First-principles data

LuPtAl (Pnma, orthorhombic), (0 0 1) face, thickness t = 11.5 Å; DFT (PBEsol); surface energy: 1.7 J/m2
Co₂AlSi, (110)-cut slab, roughly 8 angstroms thick, using the ordered phase's crystallographic axes, outermost aluminum atoms replaced by gallium; DFT (r2SCAN); density of states within about 0.2 eV of the Fermi level: 0.354 states/eV per atom; spin polarisation near the Fermi level: 31.54 %; largest spin moment on one atom: 1.046 μB
scandium thiophosphate (P1̄, triclinic); r2SCAN+D3(BJ); energy of formation: -1.2 eV/atom
TaRh₆Pt₅ (Cmmm, orthorhombic), neutral Rh vacancy (VRh) (next to 7 Pt, 4 Rh and 1 Ta), 36-atom host supercell, chemical potentials taken from the elemental phases; MACE-MPA-0 (machine-learned potential); defect formation energy: 1.5 eV
Ti₂Pt₂Se₅Te₃ (P3m1, trigonal); HSE06+D3(BJ); largest spin moment on one atom: 0.175 μB
Pu2O3 (P-3m1), (10-11) surface, 8.5 Å film; DFT (r2SCAN) (remark: doubtful: it includes the strain energy of another functional's geometry); surface energy: 1.1 J/m2
Na2AcYSe4 (P2/m), neutral Ac vacancy, 32-atom cell; TPSS; net spin moment of the cell: 2.999 μB; largest spin moment on one atom: 0.272 μB
TiMnGaC (P6̄m2, hexagonal); DFT (r2SCAN); density of states within about 0.4 eV of the Fermi level: 0.603 states/eV per atom; spin polarisation near the Fermi level: 8.99 %; largest spin moment on one atom: 2.298 μB